Calculated properties

Calculations on tetragonal WSnO5 (space group I4mm) with CHGNet 0.3.0 (machine-learned potential) yield a lowest optical phonon at the zone centre (negative if imaginary) of -90.41 cm⁻¹.

Calculations on cubic BaCa3O (space group Pm-3m) with revPBE+D3(BJ) yield a density of states within about 0.2 eV of the Fermi level of 0.625 states/eV per atom, a shear modulus (Hill average) of 7.60 GPa, a Young's modulus (Hill average) of 20.77 GPa, an elastic constant C11 of 26.84 GPa, an elastic constant C12 of 25.39 GPa and an elastic constant C44 of 21.99 GPa.

Calculations on rhombohedral Zr3NbO8 (space group R-3m) (at 7.5 GPa) with rSCAN (remark: doubtful) yield a density of states within about 0.4 eV of the Fermi level of 0.315 states/eV per atom.

With r²SCAN, we obtain for triclinic Al9NbW2 (space group P-1) a density of 6.425 g/cm³, a mean distance to the nearest neighbour of 2.651 Å, a lattice constant a of 4.970 Å, a lattice constant b of 5.390 Å, a lattice constant c of 7.213 Å and a mean distance from the W site to its 12 nearest neighbours of 2.777 Å.